Calculated properties

- CaFeCoAs2 (I-4m2): MACE-MPA-0 (machine-learned potential) (remark: doubtful: it relaxed to a cell whose proportions differ from the given one's by over 8%) Voigt–Reuss–Hill shear modulus 45.62 GPa, E_Hill 114.8 GPa, single-crystal elastic constant C11 181.3 GPa, single-crystal elastic constant C12 43.10 GPa, single-crystal elastic constant C13 51.98 GPa, single-crystal elastic constant C33 89.69 GPa
- AgAlCl4 (C2/m): PET-OMat-S+D3(BJ) (machine-learned potential) Voigt–Reuss–Hill shear modulus 7.94 GPa, E_Hill 21.16 GPa, Hill-averaged Poisson ratio 0.332
- HgZnSeTe (R3m, No. 160): Stillinger-Weber (force field) Voigt–Reuss–Hill shear modulus 19.12 GPa, E_Hill 51.45 GPa, single-crystal elastic constant C11 77.19 GPa, single-crystal elastic constant C12 41.52 GPa, single-crystal elastic constant C13 42.49 GPa, single-crystal elastic constant C33 94.37 GPa
- GaH3 (Fd-3m, No. 227): PBE+D3 Voigt–Reuss–Hill shear modulus 29.30 GPa, E_Hill 67.75 GPa, single-crystal elastic constant C11 64.89 GPa, single-crystal elastic constant C12 16.85 GPa, single-crystal elastic constant C44 33.45 GPa
- RuCuAl4 (I422, No. 97): PET-OMAD-S (machine-learned potential) Voigt–Reuss–Hill shear modulus 28.85 GPa, E_Hill 78.83 GPa, single-crystal elastic constant C11 133.3 GPa, single-crystal elastic constant C12 125.4 GPa, single-crystal elastic constant C13 50.18 GPa, single-crystal elastic constant C33 169.7 GPa
- NiPdGe2 (Pmn21, No. 31): PET-OMat-S (machine-learned potential) Voigt–Reuss–Hill shear modulus 43.44 GPa, E_Hill 116.5 GPa
- ordered W0.8Mo0.2N (Amm2, No. 38): PET-OMAD-S (machine-learned potential) Voigt–Reuss–Hill shear modulus 116.5 GPa, E_Hill 315.0 GPa, Hill-averaged Poisson ratio 0.351
- MnFe2 (P-3m1, No. 164): MACE-MPA-0 (machine-learned potential) Voigt–Reuss–Hill shear modulus 83.42 GPa, E_Hill 201.5 GPa, single-crystal elastic constant C11 263.5 GPa, single-crystal elastic constant C12 48.61 GPa, single-crystal elastic constant C13 25.53 GPa, single-crystal elastic constant C33 308.3 GPa
- ordered Hf0.75Zr0.25Se2 (P-3m1, No. 164): PET-OMat-S+D3(BJ) (machine-learned potential) Voigt–Reuss–Hill shear modulus 28.83 GPa, E_Hill 69.86 GPa, single-crystal elastic constant C11 120.2 GPa, single-crystal elastic constant C12 27.11 GPa, single-crystal elastic constant C13 12.57 GPa, single-crystal elastic constant C33 52.21 GPa
- ordered GaTe0.25Se0.75 (Cm, No. 8): MACE-MPA-0+D3(BJ) (machine-learned potential) Voigt–Reuss–Hill shear modulus 19.64 GPa, E_Hill 49.42 GPa, Hill-averaged Poisson ratio 0.258
- ordered Sb2Se1.5Te1.5 (C2/m, No. 12): DFT (PBEsol) Voigt–Reuss–Hill shear modulus 20.98 GPa, E_Hill 52.08 GPa
- MgSnSiO5 (Amm2): SevenNet-0 (machine-learned potential) Voigt–Reuss–Hill shear modulus 65.12 GPa, E_Hill 171.8 GPa, frequency of the highest optical mode at Γ in the computed cell 826.8 cm^-1, Hill-averaged Poisson ratio 0.319, longitudinal sound velocity vl (polycrystalline) 7.372 km/s, speed of sound (shear waves, polycrystal) 3.801 km/s
- Ga6P3As2Sb (P3m1, No. 156): DFT (PBE) Voigt–Reuss–Hill shear modulus 40.09 GPa, E_Hill 99.27 GPa, single-crystal elastic constant C11 121.6 GPa, single-crystal elastic constant C12 38.61 GPa, single-crystal elastic constant C13 28.73 GPa
- In2AlNP2 (P3m1): PET-OMat-S (machine-learned potential) Voigt–Reuss–Hill shear modulus 35.73 GPa, E_Hill 92.85 GPa, single-crystal elastic constant C11 128.4 GPa, single-crystal elastic constant C12 49.38 GPa, single-crystal elastic constant C13 46.61 GPa, single-crystal elastic constant C33 154.5 GPa
- BaSrSi12 (Amm2): PET-MAD-S 1.6 (machine-learned potential) Voigt–Reuss–Hill shear modulus 47.71 GPa, E_Hill 116.8 GPa, frequency of the highest optical mode at Γ in the computed cell 420.0 cm^-1, energy relative to the composition-weighted average of SrSi6 and BaSi6 in their Cmcm forms 0.576 meV atom⁻¹, Hill-averaged Poisson ratio 0.224, longitudinal sound velocity vl (polycrystalline) 6.277 km/s
- AuGaGeTeSe3 (P1, No. 1): MACE-MPA-0 (machine-learned potential) Voigt–Reuss–Hill shear modulus 14.49 GPa, E_Hill 37.34 GPa, frequency of the highest optical mode at Γ in the computed cell 228.4 cm^-1, energy relative to the composition-weighted average of AuGaGeSe4 and AuGaGeTe4 in their I-4 forms 3.405 meV atom⁻¹
- NiPtAs4 (P21/c, No. 14): PET-OMat-S (machine-learned potential) Voigt–Reuss–Hill shear modulus 61.08 GPa, E_Hill 157.7 GPa, frequency of the highest optical mode at Γ in the computed cell 272.6 cm^-1, energy relative to the composition-weighted average of PtAs2 and NiAs2 in their Pa-3 forms 18.79 meV atom⁻¹, Hill-averaged Poisson ratio 0.291, longitudinal sound velocity vl (polycrystalline) 4.849 km/s
- Zn2SiO4 (Pbam, No. 55): rigid-ion Morse (force field) Voigt–Reuss–Hill shear modulus 92.56 GPa, E_Hill 240.8 GPa, Hill-averaged Poisson ratio 0.301, longitudinal sound velocity vl (polycrystalline) 7.509 km/s, speed of sound (shear waves, polycrystal) 4.008 km/s, θD^el 636.7 K; vs experiment: Zn2SiO4 (willemite, R-3): Debye temperature 815 K (298 K, calorimetric, effective value from room-temperature heat capacity)
- ordered YbSe0.75S0.25 (Pm-3m, No. 221): DFT (r2SCAN) Voigt–Reuss–Hill shear modulus 46.07 GPa, E_Hill 109.3 GPa, frequency of the highest optical mode at Γ in the computed cell 205.6 cm^-1, energy relative to the composition-weighted average of YbSe and YbS in their Fm-3m forms 15.54 meV atom⁻¹, Hill-averaged Poisson ratio 0.187, longitudinal sound velocity vl (polycrystalline) 3.785 km/s
- Ta2NbN5 (Cmc21, No. 36): MACE-MPA-0 (machine-learned potential) Voigt–Reuss–Hill shear modulus 77.62 GPa, E_Hill 207.5 GPa, frequency of the highest optical mode at Γ in the computed cell 739.2 cm^-1, energy relative to the composition-weighted average of Ta3N5 and Nb3N5 in their Cmcm forms 9.413 meV atom⁻¹, Hill-averaged Poisson ratio 0.337, longitudinal sound velocity vl (polycrystalline) 6.130 km/s
- Zr4PtPd3SiGe3 (Pm, No. 6): PET-OMat-S (machine-learned potential) Voigt–Reuss–Hill shear modulus 74.70 GPa, E_Hill 192.6 GPa, frequency of the highest optical mode at Γ in the computed cell 335.2 cm^-1, energy relative to the composition-weighted average of Zr4PtPd3Si4 and Zr4PtPd3Ge4 in their Pm forms 0.087 meV atom⁻¹
- Ge7Si5 (C2): PET-OMat-S (machine-learned potential) Voigt–Reuss–Hill shear modulus 51.55 GPa, E_Hill 124.2 GPa, Hill-averaged Poisson ratio 0.204, empirical-model Hv 7.784 GPa
- rocksalt YP (Fm-3m, No. 225): AM05 Voigt–Reuss–Hill shear modulus 63.88 GPa, E_Hill 154.9 GPa, single-crystal elastic constant C11 219.2 GPa, single-crystal elastic constant C12 25.05 GPa, single-crystal elastic constant C44 47.97 GPa
- Rb2KAuO (P4/mmm): MACE-MPA-0 (machine-learned potential) Voigt–Reuss–Hill shear modulus 9.95 GPa, E_Hill 24.52 GPa, frequency of the highest optical mode at Γ in the computed cell 203.1 cm^-1, Hill-averaged Poisson ratio 0.232, longitudinal sound velocity vl (polycrystalline) 2.572 km/s, speed of sound (shear waves, polycrystal) 1.519 km/s